Simulation summary

With r2SCAN on r2SCAN+rVV10 geometries, we obtain for a C atom (in C4H12NSi; bonded to 3 H and N; one of 2 alike) of the adsorbed product of the step SiMe2(NMe2)2 → SiMe2(NMe2)* + NMe2* on bare (100) face of TiN (coverage = 0.86/nm2) (remark: the product may have lower forms; the hole is probably overscreened in this small cell) a Bader atomic charge q(C) in the core-hole final state, hole charge counted of -0.80 e and an extra electrons in the adsorbate's Bader volumes with the core hole relative to the ground state (overestimate of charge transfer) of 0.50.